First-principles data

Within r²SCAN+rVV10, KAcSeS (space group R3m, No. 160) is found to have a hole mass (in the ab plane) of 1.4 m_e and a hole mass (along c) of 3.7 m_e.